Q: What does r2SCAN+rVV10 give for the reaction O-H* + O-Si(OH)3* → (O)2Si(OH)2* + H2O (condensation; following O-H* + SiCl4 → O-SiCl3* + HCl and then O-SiCl3* + H2O → O-SiCl2(OH)* + HCl and then O-SiCl2(OH)* + H2O → O-SiCl(OH)2* + HCl and then O-SiCl(OH)2* + H2O → O-Si(OH)3* + HCl; the grafted Si is bonded to one O of the surface) on OH-functionalized amorphous SiO2 (4.1 groups/nm²) (slab area 1.45 nm² per cell) (remark: not checked against measurements; one patch of a glass that a learned potential made)?
A: The energy barrier is 1.05 eV and the reverse activation energy relative to the adsorbed products is 0.78 eV.